barium molybdenum arsenide Ba₃Mo₂As₄ (Cm, #8) | DFT-r2SCAN | D_calc 5.67 g/cm3 | E_compound − E_competing phases 47 meV atom⁻¹ | cohesive energy of the solid 4.14 eV atom⁻¹ | density of states at the Fermi energy 0.07 per eV per atom
lanthanum rhenium oxide La₂Re₃O₉ (P6₃/m, #176), (0001) surface | DFT-r2SCAN | surface energy per unit area 1.30 J/m^2
silver cadmium zinc sulfide Ag₂₂Cd₁₄Zn₈S₉ (Amm2, #38) | r²SCAN+rVV10 | volume per atom 18.7 Å³ per atom
ZnInSbPo(0001) surface (R3m, #160) | r²SCAN+rVV10 | surface energy per unit area 0.22 J/m^2
sodium copper oxide NaCu₂O₂ (C2/m, #12) | r²SCAN+U | energy lowering from the most stable collinear to a spiral spin structure 1.6 meV per magnetic atom | pitch length of the magnetic spiral 17 Å | departure from collinearity between the closest mutually rotated neighbouring moments in the spiral 62 deg | spin-spiral rotation angle per unit length 213 ° per nm
zinc aluminum phosphide ZnAl₁₄P₁₆ (I-42m, #121) | DFT-r2SCAN | volume per atom 20.2 Å³ per atom
YZrO₂N (Pna2₁, #33) | DFT-r2SCAN | enthalpy of formation -3.07 eV atom⁻¹
Tc₂SBr₂Cl₄(10-1) surface (C2/m, #12) | r²SCAN+rVV10 | surface energy per unit area 0.19 J/m^2